Calculated properties

formula  space group  system  functional  remark  result
VPt3S8  P-3m1  Bi substituting for Pt (site 1 of 2), 1 in 9  rVV10  -  N(E) within ~0.4 eV of E_F 0.352 states/eV per atom; spin polarization P close to the Fermi level 58.65 %; maximum atom-resolved spin moment 1.268 μB
6R-tantalum disulphide  -  Ge replacing Ta (site 2 of 2), 1 out of 8  LDA  -  N(E) within ~0.4 eV of E_F 0.421 states/eV per atom
Mg3Pt2Au  P4/mmm  neutral Pt vacancy, 54-atom cell  HSE12s  -  N(E) within ~0.4 eV of E_F 0.219 states/eV per atom
YCuSi  P63/mmc  -  r²SCAN+SOC  -  N(E) within ~0.4 eV of E_F 0.417 states/eV per atom
Ti2WCu  P4/mmm  neutral Ti vacancy, 32-atom cell  r2SCAN  -  N(E) within ~0.4 eV of E_F 0.955 states/eV per atom
Ga3Al2P2Sb3  R3m  neutral Sb-on-Ga antisite (next to 1 P and 3 Sb), 30-atom supercell  HSE06  doubtful: the average over energy may be far from the value at the Fermi level itself, and can even change the other way  N(E) within ~0.4 eV of E_F 0.061 states/eV per atom
Hf11CdSi8  I4/m  -  WC  -  N(E) within ~0.4 eV of E_F 0.536 states/eV per atom
La2Pd3NiGa2  P3m1  -  MS-PBEl  -  N(E) within ~0.4 eV of E_F 0.576 states/eV per atom
La2Y2Sn2O  I4/mmm  neutral O vacancy, 35-atom cell  PBEsol  -  N(E) within ~0.4 eV of E_F 0.872 states/eV per atom
Zr2Mo3Ge4  P21/c  -  HSEsol  -  N(E) within ~0.4 eV of E_F 0.508 states/eV per atom
Nb2AlC MAX phase  P63/mmc  -  PBEsol  -  N(E) within ~0.4 eV of E_F 0.356 states/eV per atom
Rh2PtCuAl8  C222  -  HSE06  -  N(E) within ~0.4 eV of E_F 0.325 states/eV per atom
Ta3WS6Se2  Imm2  neutral Se-on-S antisite (next to 2 Ta and 1 W), 24-atom supercell  HSE06+D3(BJ)  -  N(E) within ~0.4 eV of E_F 0.358 states/eV per atom
Nb8ReN9  Cm  intermediate defect pair  PBEsol  -  N(E) within ~0.4 eV of E_F 0.268 states/eV per atom
FeNi4Zn3  P4/mmm  Ag replacing Ni (next to 4 Fe, 4 Ni and 4 Zn), with 25% silver  HSE12  doubtful: it relaxed to a cell whose proportions differ from the given one's by over 8%  N(E) within ~0.4 eV of E_F 0.221 states/eV per atom; spin polarization P close to the Fermi level 3.38 %; total magnetic moment per cell 4.787 μB; maximum atom-resolved spin moment 3.438 μB
Co6NiGe4  P3m1  neutral vacant Ge site (next to 10 Co), 33-atom supercell  PBEsol  -  N(E) within ~0.4 eV of E_F 1.116 states/eV per atom; spin polarization P close to the Fermi level -37.58 %; total magnetic moment per cell 13.66 μB; maximum atom-resolved spin moment 1.331 μB
MnAgIn2Se4  I-42m  -  LDA  -  N(E) within ~0.4 eV of E_F 0.344 states/eV per atom; spin polarization P close to the Fermi level -42.25 %; maximum atom-resolved spin moment 4.177 μB
La2YNi  P4mm  Pt substituting for Ni, 1 in 8  BEEF-vdW  -  N(E) within ~0.4 eV of E_F 1.347 states/eV per atom
MoP2  Cmc21  V substituting for Mo, 1 in 12  r2SCAN  -  N(E) within ~0.4 eV of E_F 0.208 states/eV per atom
Nb5In  P4/mmm  -  HSE12  -  N(E) within ~0.4 eV of E_F 0.614 states/eV per atom
Sc2Ni3Zn  P63/mmc  -  MS-PBEl  -  N(E) within ~0.4 eV of E_F 0.601 states/eV per atom
Pt4Pd3Al  I4/mmm  neutral Al-on-Pd antisite (next to 4 Pd and 8 Pt), 32-atom supercell  SG4  -  N(E) within ~0.4 eV of E_F 0.855 states/eV per atom
Hf3Zr5N8  P-1  -  HSE12  -  N(E) within ~0.4 eV of E_F 0.249 states/eV per atom
orthorhombic LaTiO3  Pnma  P substituting for O (4-fold site), 1 in 24  r²SCAN+D3(BJ)-ATM  -  N(E) within ~0.4 eV of E_F 0.429 states/eV per atom